DFT results

With r2SCAN meta-GGA, we obtain for β-MoB2 (R-3m) a single-axis rms displacement u_rms (Mo, 0 K) of 0.029 angstrom and a single-axis rms displacement u_rms (B, 0 K) of 0.052 angstrom. Calculations on ordered Mg0.5Cd0.5Se (Cm, No. 8) with r²SCAN+rVV10 yield a spontaneous polarisation of 50.2 μC cm⁻², a switching energy barrier ΔE (upper limit) of 69.5 meV atom⁻¹, an upper bound on the polar well depth of 69.5 meV atom⁻¹, an upper limit on the intrinsic ferroelectric switching field E_sw of 22.8 MV/cm and an energy of the nonpolar reference structure relative to the polar phase of 69.5 meV atom⁻¹.